compound, space group, case, lab value, functional, remark, E_vac − EF [eV]
Ni2GeSi, Pmn2_1, "(010) facet, 16.0 Å film", -, DFT (PBE), -, 4.64
KNiS2, C2/c, "(001) facet, 10.2 Å film", -, DFT (PBEsol), -, 4.84
AuCu5, P2/m, "(001) facet, 12.8 Å film", -, DFT (PBE), -, 4.76
IrRu2NiGe2, P-4m2, "(001) facet, 12.5 Å film", -, DFT (PBEsol), -, 4.66
InBi (indium bismuthide), P4/nmm, "(100) facet, 9.8 Å film", -, DFT (PBE), -, 3.93
HfSnS2Se2, Cm, "two-dimensional crystal, 2 layers", -, PBE+D3(BJ), doubtful, 6.03
HfPtGe2, Pmn2_1, "(100) facet, 7.6 Å film", -, DFT (PBE), -, 4.34
Pd2GeSi, P2_1, "(100) facet, 14.8 Å film", -, DFT (PBE), -, 4.46
YTi2S4I, P4/mmm, "(101) facet, 8.3 Å film", -, DFT (PBEsol), -, 4.85
InAlN2, R-3m, "(10-10) facet, 5.4 Å film", -, DFT (PBE), doubtful, 4.22
trigonal barium disilicide, P-3m1, "(11-20) facet, 8.2 Å film", -, r2SCAN meta-GGA, -, 3.08
CoCuSi2, Pmn21, "(010) surface, 15.5 Å film", -, DFT (PBE), -, 4.57
Nb2Mo3, C2/m, "(100) facet, 19.4 Å film", -, r²SCAN+rVV10, -, 4.11
HfC (hafnium carbide), P6_3mc, "(11-20) facet, 9.5 Å film", HfC (Fm-3m): work function = 3.4 eV, DFT-LDA, -, 3.15
ε-FeSi, P213, "(001) surface, 8.8 Å film", -, optB88-vdW, doubtful, 4.80
Mg2Cu3Si, P6_3/mmc, "(10-10) facet, 4.3 Å film", -, AM05, -, 3.39
Ni2AuSn, Fm-3m, "(110) facet, 8.6 Å film", -, DFT (PBE), -, 4.74
Sr4As2O, I4/mmm, "(100) facet, 7.2 Å film", -, DFT (PBEsol), -, 2.96
Zr2Ga, I4/mcm, "(101) surface, 10.5 Å film", -, DFT (PBE), -, 3.60
W2MoGe2Si4, C2/m, "(010) facet, 4.6 Å film", -, r2SCAN meta-GGA, -, 4.66
PtSeTe, P3m1, "(11-20) facet, 5.9 Å film", -, DFT (PBEsol), -, 5.13
α-titanium nitride iodide, Pmmn, "two-dimensional crystal, 1 layer", -, DFT-LDA, -, 5.50
CsCl-type SiRu, Pm-3m, "(110) facet, 10.3 Å film", -, RPBE, -, 4.77
2H-niobium disulfide, -, "two-dimensional crystal, 1 layer", -, DFT-LDA, -, 6.27
Ru (ruthenium), -, "slab model of the (10-10) surface, about 7 Å thick, with Ni for the outermost Ru", -, DFT (PBEsol), -, 5.01
TiCuAl3, P3m1, "(11-20) facet, 6.2 Å film", -, DFT (PBE), -, 4.29
NbWS4, Cm, "two-dimensional crystal, 2 layers", -, r²SCAN+rVV10+SOC, -, 6.12
PdPt, P4/nmm, "(100) facet, 8.2 Å film", -, DFT (PBE), -, 5.06
orthorhombic copper germanium selenide, Imm2, "(010) facet, 5.9 Å film", -, DFT-LDA, -, 5.21
C14 Laves phase BaMg2, -, "(10-10) facet, 11.4 Å film", -, r2SCAN meta-GGA, -, 2.32
WC-type molybdenum mononitride, P-6m2, "(11-20) facet, 7.2 Å film", MoN (phase not stated): work function = 5.33 eV (capacitor top electrode material), DFT (PBEsol), -, 4.41
CoP (cobalt monophosphide), -, "slab model of the (001) surface, about 11 Å thick, with As for the outermost P", -, DFT (PBE), -, 4.74